α-cristobalite SiO2(101) with 4.9 single silanols per nm², band of the O-H stretch of weakly hydrogen-bonded OH bonded to Si (one mode per cell) at the reacting site before the step Zn-O-H* + Hf(NMe2)4 → Zn-O-Hf(NMe2)3* + HNMe2 (earlier: ZnMe2 binds at O-H and loses Me as CH4, then H2O replaces the grafted group's Me with OH, releasing CH4), 1.6 nm² cell by r2SCAN+rVV10 (remark: such values missed their lab check in r2SCAN+rVV10; rough for a hydrogen-bonded group) => Morse-estimated fundamental ν01 3507 cm-1